amorphous Ga-Zn mixed oxide with a molar Ga-to-Zn ratio of 1:2, Ga atom (neighbours O at 1.84, 1.86 and 1.89 Å; H at 1.56 Å; nearest metal Zn at 2.77 Å; 1.56 Å from the defect) at an O vacancy with one H 3.8 Å away (charge -1; as H on metal; the missing O was bonded to 2 Ga and 1 Zn; the metals nearest to the vacant site are Zn at 1.7 Å, Ga at 1.8 Å, Zn at 2.1 Å, Zn at 2.4 Å and Zn at 2.8 Å) by r2SCAN ΔSCF (remark: not checked against measurements; a learned potential made the glass; metals trap two of the electrons, and in HSE06 such forms are almost never as stable as charge +1; without the cell's charged background, about 0.2 eV higher per unit of positive charge) -> Ga 2p BE shift vs. mean Ga BE of the defect-free film -0.36 eV
diamond cubic Si (Fd-3m), Sn on Si's site next to Zn on Si's site, net spin 1 μB at charge -1 and 0 μB at charge -2 by HISS (remark: such values missed their lab check) -> vertical emission energy for radiative capture of an electron by the defect in charge state -1 0.13 eV, vertical excitation energy from the defect level to the CBM, initial charge state -2 0.45 eV, vertical emission energy for radiative hole capture at charge state -2 0.96 eV, vertical excitation energy from the VBM to the defect level, initial charge state -1 1.29 eV
4H-silicon carbide (P63mc), S-vacancy pair (SC–VC), on the hexagonal site of C and the hexagonal site of C, net spin 1 μB at charge +1 and 0 μB at charge 0 by HISS (remark: such values missed their lab check) -> vertical emission energy for radiative capture of an electron by the defect in charge state +1 1.07 eV, vertical excitation energy from the defect level to the CBM, initial charge state 0 2.30 eV, vertical emission energy for radiative hole capture at charge state 0 1.39 eV, vertical excitation energy from the VBM to the defect level, initial charge state +1 2.61 eV
reactant complex of the gas-phase protolysis TaH3Cp2 + CH3C(O)OH → TaH2(CH3C(O)O)Cp2 + H2, singlet by ωB97X-D3(BJ) -> S_rel (298 K, 1 bar, separated reactants as zero) -158.3 J/(mol K), Hirshfeld charge of the first reactant fragment 0.05 e
N2O(ads) → NO(ads) + N(ads) on Me-amd-precovered (2.5 nm⁻²) Rh(111), 1.57 nm² cell, Me-amd: N,N'-dimethylacetamidinate by RPBE//rev-vdW-DF2 (remark: not checked against measurements) -> reaction energy E_rxn, non-interacting separate adsorbates -1.71 eV
thermal (plasma-free) ALD of Ni on Ni(111), NiCl2 + HCHO chemistry, doses: 10 Pa for 2 s then 100 Pa for 10 s, with 5 s purges by a mean-field microkinetic model on optB88-vdW//rev-vdW-DF2 (worse than guessing on published processes) (remark: this model missed its lab check; growth may be false or begin too cold, as the functionals may put it too far downhill; saturation is unsure, as dense layers rebuild the surface) -> bottom of the ALD process temperature window, scan of 50–400 °C 225 °C, T_max of the ALD window (temperature scan from 50 to 400 °C) 300 °C
ordered Ga0.5Al0.5Sb (P-4m2), As interstitial (As_i), an ordered alloy by r2SCAN+rVV10 (remark: the spin is unsure; a lower state may be missing) -> number of singly occupied orbitals in the +1 charge state 0.0, number of singly occupied orbitals in the 0 charge state 1, number of singly occupied orbitals in the -1 charge state 0.0, on-site magnetic moment of As in the 0 charge state, integrated over the PAW sphere 0.09 μB
amorphous In-Ga-Zn oxide (In:Ga:Zn = 2:3:1), O atom (bonded to 1 In, 1 Ga and 1 Zn; 3.40 Å from the defect) at an O vacancy holding one H (charge +1; as H on metal; the missing O was bonded to 2 In and 2 Ga; nearest metals Ga at 1.9 Å, In at 2.3 Å, Ga at 2.5 Å, In at 2.8 Å and Ga at 3.6 Å) by HSE06 on r2SCAN geometries (remark: such values missed their lab check; a learned potential made the glass) -> ¹⁷O quadrupole coupling constant (C_Q) 4.86 MHz
the gas-phase dissociation Nb(iPr)Cl4⁺ → NbCl4 + iPr⁺ by ωB97M-V//ωB97X-D3(BJ) (remark: not checked against measurements) -> 0 K dissociation energy 0.13 eV
intermediate of the gas-phase ligand exchange Ir(acac)(CO)2 + TiCl4 → IrCl(CO)2 + Ti(acac)Cl3, singlet, with both the old and the new bonds; acac: acetylacetonate by PBE0-D3(BJ)//ωB97X-D3(BJ) (remark: not checked against measurements) -> H(298 K) − ΣH(free reactants, 298 K) -45.6 kJ/mol
formation of Pt(N(CH3)2)(CH3)(CO)2 and SiH3CH3 from Pt(CH3)2(CO)2 and SiH3N(CH3)2 by gas-phase ligand exchange by transition-state theory with Eckart tunneling on r2SCAN-D4//ωB97X-D3(BJ) (remark: not checked against measurements) -> log10 of the bimolecular rate constant in cm³/(molecule·s) at 100 °C (high-pressure limit) -42.4, log10 of the bimolecular rate constant in cm³/(molecule·s) at 200 °C (high-pressure limit) -37.1, log10 of the bimolecular rate constant in cm³/(molecule·s) at 300 °C (high-pressure limit) -33.6, log10 of the bimolecular rate constant in cm³/(molecule·s) at 400 °C (high-pressure limit) -31.1
ordered Hf0.5Zr0.5O2 (Pc), Sc-H pair (Sc_Hf–H_i), an ordered alloy, in its lowest form at each charge by r²SCAN (remark: not checked against measurements) -> defect relaxation volume in charge state +1 at EF = E_VBM 2.0 Å3, charge-state +1 relaxation volume, Fermi level pinned to the conduction band edge 4.1 Å3
Ta(110) with a terrace F density of 7.3 per nm², etch step *TaF3 + *F → TaF4(g) (the Ta is an adatom, and takes F from the terrace), 1.23 nm² cell by RPBE//r2SCAN+rVV10 (remark: not checked against measurements) -> ΔE‡ relative to the initial state 0.10 eV, Ea,rev (from the adsorbed products) 0.32 eV
amorphous In-Zn mixed oxide with a molar In-to-Zn ratio of 5:1, O atom (bonded to 4 In; 3.40 Å from the defect) at an O vacancy with one H 4.1 Å away (charge +1; as H on metal; the missing O was bonded to 4 In; the metals nearest to the vacant site are In at 2.2 Å, In at 2.3 Å, In at 2.5 Å, In at 2.7 Å and Zn at 2.9 Å) by HSE06 on r2SCAN geometries (remark: such values missed their lab check; a learned potential made the glass; the sign means little, as η is near 1) -> ¹⁷O quadrupole coupling constant (C_Q) -3.05 MHz
HCOOH* → HCO* + OH* on N(CH3)2-precovered Mo(321) (3.6 N(CH3)2/nm²), 1.11 nm² cell by rev-vdW-DF2 (remark: this method missed its lab check on clean surfaces' barriers; any barrier to entering the layer is left out; only an estimate, as no saddle converged) -> transition-state energy relative to the gas-phase reactant -1.35 eV
α-cristobalite SiO2(101) with 4.9 single silanols per nm², band of the Si-O stretch of OH bonded to Hf and Si (one mode per cell) at the reacting site after the step Hf-O-H* + ZnEt2 → Hf-O-ZnEt* + C2H6 (earlier: HfCl4 binds at O-H and loses Cl as HCl, then H2O replaces the grafted group's Cl with OH, releasing HCl (three times)), 1.6 nm² cell by r2SCAN+rVV10 (remark: not checked against measurements; the product may have lower forms) -> IIR per cell (E ⊥ surface) 37 km/mol
single He atom inserted into amorphous Ti42Si8N50, in one cell, at the highest saddle of the easiest endless path, with nearby atoms Ti 1.96, N 2.17, N 2.25 Å away, without zero-point energy by PBEsol on rescaled r2SCAN geometries (remark: not checked against measurements; a cell of the glass isn't fully settled; the settled glass's own saddles weren't calculated, which makes the barrier unsure; for H in metallic glasses such barriers are mostly above the measured ones; a learned potential made the glass) -> activation energy for helium permeation per atom, relative to the gas 1.70 eV
dissociation of adsorbed HCOOH into adsorbed HCO and OH on Ru(10-15) with 1.8 cyclopentadienyl (Cp) per nm² already adsorbed, 1.69 nm² cell by rev-vdW-DF2 -> stretched C-O bond length in the TS geometry (bond breaking) 2.24 Å, ν_imag of the transition state (magnitude, slab frozen) 67 cm-1, transition-state net Bader charge of the adsorbate -0.85 e, ZPE correction to the forward barrier -0.08 eV
GaN (hexagonal, P63mc) with 6.25% Sn occupancy on the N site (2.7×10²¹ cm⁻³), periodic array of neutral dopants, at the undoped r2SCAN lattice, no spin-orbit coupling by LAK on r2SCAN geometries (remark: not checked against measurements) -> shift of the valence band maximum on doping, referenced to the host atomic cores -0.135 eV, spectral weight retained by the valence band edge 63 %, Sn share of the VB edge 0.4 %, VBM exchange splitting ΔEex (minority − majority) 0.007 eV, dopant-induced CB edge shift (host-core reference) -0.103 eV, Bloch spectral weight of the CB edge 74 %
AlSb(110) clean surface, reaction Zn(CH3)2(g) → ZnCH3* + CH3* (dissociative adsorption; ZnCH3 goes to the Sb atom and CH3 to the Al atom) at two bonded surface atoms (bare Al and bare Sb), 1.61 nm² cell by HSE06-D3(BJ)//r2SCAN+rVV10 (remark: not checked against measurements) -> adsorption energy prior to reaction, negative for binding -1.25 eV, ΔE_rxn from the separated reactants to the product -1.73 eV
O vacancy with added Cl near the interface of nitrided SiO2 on the polar faces of 4H-SiC, 0.9 Å into the amorphous SiO2 from interface 1, the Si face, (0001), of 4H-SiC against nitrided SiO2 by HISS (remark: one site in one model; not checked against measurements) -> defect passivation energy (products minus reactants) for a molecular Cl2 reservoir, with EF midway between the VBM and CBM of 4H-SiC -2.02 eV, passivation energy ΔE_pass with HCl as precursor and 1/2 H2 as by-product (negative = exothermic), EF at midgap of 4H-SiC -1.00 eV
elementary step H2* → 2 H* on the Si-terminated (112) surface of tetragonal WSi2 bearing 12.1 preadsorbed O per nm², 1.24 nm² cell by harmonic transition-state theory on optB88-vdW//rev-vdW-DF2 (remark: the same calculation in rev-vdW-DF2 missed its lab check on clean surfaces' barriers; the barrier may be too high, as the path starts above the reactants' lowest state; the surface itself rearranges; the layer rearranges into a higher form than its reference, and a lower one may exist; may include a further rebuilding of the surface) -> log10 of the reactive uptake coefficient at 300 °C, excluding site blocking by the layer -9.8
interstitial Ni atom in fluorinated silicate glass (SiOF) containing 7% F, Fermi level at mid-gap by DD-PBE0 on r2SCAN geometries (remark: not checked against measurements; the glass is a bond-switching model) -> equilibrium charge state 1 e
acidic Si-O hydrolysis of Si(OH)3-OTi(OH)3 (Ti silicate cluster) with H3O⁺(aq), 3 further explicit waters, etchant at 1 mol/L, associative path by PBE0-D3(BJ)/SMD//B3LYP-D4 (remark: this method missed its lab check; the metal has fewer neighbors than in many solids, so may react far more easily than its film; the metal may hold too few waters; forms with a further bridge, which can be much lower, were left out) -> free energy of activation ΔG_act (25 °C, max. rise from reactants or any prior minimum) 59.7 kJ/mol, log10(k_Eyring/s⁻¹) per bond at 25 °C with 1 mol/L etchant 2.3
GaN (P63mc) with Pb on 1.39% of the Ga sites (6.1×10²⁰ cm⁻³), periodic array of neutral dopants, at the undoped r2SCAN lattice, no spin-orbit coupling by LAK on r2SCAN geometries (remark: not checked against measurements) -> shift of the valence band maximum on doping, referenced to the host atomic cores 0.000 eV, spectral weight retained by the valence band edge 98 %, Pb share of the VB edge 0.4 %, VBM exchange splitting ΔEex (minority − majority) 0.019 eV
unsupported (0001)-oriented slab of 4 cation layers from the P-3m1 hexagonal polymorph of La2O3, indexed on a 3.9 × 3.9 × 6.1 Å cell, 2×2 cell, with 3 NH3 taken up on each face per 53 Å² cell by PBEsol on r2SCAN+rVV10 geometries (remark: not checked against measurements) -> γ_surf (mean of both faces, relative to the crystal and free NH3 at 0 K) 0.31 J/m2, energy relative to bulk hexagonal (P-3m1) phase and free NH3 at 0 K 128.9 meV per cation, adsorption energy per NH3 relative to the bare film (negative if favorable) -0.539 eV
monoclinic zirconia, N-Nb pair (NO–NbZr), charge -1, spin 1/2, on the O site with 4 Zr at a mean 2.21 Å, about C1 symmetry, nucleus: Nb with 6 O at 2.03 to 2.28 Å and 1 N at 2.04 Å, part of the defect and with the most spin by HSE06 (remark: not checked against measurements) -> ⁹³Nb quadrupolar coupling constant (CQ) 89.3 MHz, electric field gradient asymmetry parameter 0.54
gaseous MoSCl, name: chlorosulfidomolybdenum by binary-encounter-Bethe (BEB) theory on G0W0 levels//ωB97X-D3(BJ) (remark: not checked against measurements) -> total electron ionization (EI) cross-section maximum 12.9 Å², electron energy at the ionization cross section maximum 64 eV
non-crystalline In2O3, In atom (bonded to 6 O; 3.55 Å from the defect) at interstitial H (charge -1; as H on metal; nearest metals In at 1.9 Å, In at 2.0 Å, In at 2.9 Å, In at 3.3 Å and In at 3.4 Å) by HSE06 on r2SCAN geometries (remark: such values missed their lab check, which had only other elements; a learned potential made the glass; the structure isn't a minimum in HSE06; usually not the lowest form at this charge) -> ¹¹⁵In nuclear quadrupole coupling constant (C_Q) 142 MHz
zirconium (P63/mmc), cleavage fracture on (0001) planes, cut between atomic planes 2.58 Å apart by r²SCAN (remark: r2SCAN probably overstates the clean faces' magnetism) -> cohesive stress at a rigid separation of 0.15 Å 6.15 GPa, cohesive stress at a rigid separation of 0.3 Å 10.9 GPa, cohesive stress at a rigid separation of 0.45 Å 14.3 GPa, cohesive stress at a rigid separation of 0.6 Å 16.5 GPa, cohesive stress at a rigid separation of 0.8 Å 18.1 GPa, cohesive stress at a rigid separation of 0.95 Å 18.4 GPa
near-interface N_O in an a-HfO2/a-InGa3Zn2O8 stack, 0.6 Å into the amorphous InGa3Zn2O8 from interface 1 by HISS (remark: one site in one model; shallow levels aren't counted; includes a wider rearrangement of the stack; a more oxidized form may be more stable) -> thermodynamically stable charge state with EF at the valence band maximum of amorphous InGa3Zn2O8 5 e, q at EF = E_CBM of amorphous InGa3Zn2O8 -1 e
hydroxylated wurtzite ZnO(0001), with 5.6 bridging OH per nm², surface Zn atom (bonded to 3 O, and to O of the adsorbate; 1.4 Å below the adsorbate-free surface's top heavy atom) beside the adsorbed product of the step O-InEt2* + H2O → O-InEt(OH)* + C2H6 (earlier: InEt3 binds at O-H and loses Et as C2H6), coverage 0.92 per nm² by HSE06 ΔSCF on r2SCAN+rVV10 geometries (remark: its lab check passed, but had no case like this; the slab has an unscreened polarization field; the slab's own field lowers the top's lines by roughly 0.2 eV against the substrate's; its calibration, in a metal, may not carry over; the product may have lower forms) -> BE(Zn 2p3/2) relative to E_vac of the surface prior to adsorption (single-line experimental calibration) 1024.03 eV